## Ti6AgGe [P-6m2]
HISS results
theoretical band gap: 0.00 eV

## MgV2S6 [C2/m]
PBEsol+DMFT results
largest screened d-shell local moment in the paramagnetic phase: 0.000 Bohr magnetons
largest unscreened (instantaneous) d-shell local moment: 1.718 Bohr magnetons

## TiTaNb2Ge2 [P4mm]
HSE results
theoretical band gap: 0.00 eV

## H3OCl [R3m]
LDA results
remark: doubtful: it relaxed to a cell whose proportions differ from the given one's by over 8%
formation enthalpy: -1.21 eV atom⁻¹

## LiNaNb2O6 [Pmm2]
r²SCAN results
remark: doubtful
hole effective mass m_h* harmonically averaged over directions: 1.756 mₑ

## Co2NiAl [P4/mmm], -1% strain applied along the [110] axis
PET-OMat-S (machine-learned potential) results
E_strain: 0.673 meV/atom
uniaxial stress σ (positive in tension): -1.985 GPa

## B2PAs [P-4m2], -2.4% strain applied along the [100] axis
r²SCAN results
volume per atom: 12.4 Å³ per atom

## Pb2Zn2Se3Te [R3m]
GGA-PBEsol results
remark: without LO-TO splitting
highest Γ-point phonon frequency: 203 cm⁻¹

## Ba2ZrPbO6 [I4/m]
LDA results
volume per atom: 14.7 Å³ per atom

## Mo2InGaO6 [Pm]
GGA-PBEsol results
remark: without LO-TO splitting
highest Γ-point phonon frequency: 690 cm⁻¹

## Mg2FeH6 [Fm-3m], at p = 10 GPa
GGA-PBEsol results
a-axis lattice constant: 6.133 Å
calculated density: 3.182 g/cm³
nearest-neighbor distance averaged over all atoms: 1.678 Å
d_min(H–first shell): 1.538 Å
longest H–X distance (X = first-shell neighbor): 1.538 Å
volume change: -9.305 %
experiment: Mg2FeH6 (Fm-3m) at ambient pressure: density = 2.76 g/cm³; Mg2FeH6 (K2PtCl6 type, Fm-3m) at ambient pressure: a = 6.446 Å

## B1 CdS, -1% strain applied along the [111] axis
MACE-MPA-0 (machine-learned potential) results
E_strain: 0.513 meV/atom
uniaxial stress σ (positive in tension): -0.786 GPa

## MgHfO3 [R-3], in the CdHfO3 lattice
N12-SX results
theoretical band gap: 6.43 eV

## FrRuF6 [R-3m]
GGA-PBEsol results
remark: doubtful
hole effective mass m_h* harmonically averaged over directions: 8.938 mₑ

## CaMg4Ge3 [P4/mmm]
PET-OMAD-S (machine-learned potential) results
C44: 8.40 GPa
Poisson's ratio (Hill): 0.333
polycrystalline P-wave velocity: 4.658 km s⁻¹
polycrystalline transverse sound velocity: 2.333 km s⁻¹
Debye temperature from elastic constants: 279.4 K

## BeCd3Se4 [I-42m]
LDA results
remark: doubtful: it includes the strain energy of another functional's geometry
formation enthalpy: -0.57 eV atom⁻¹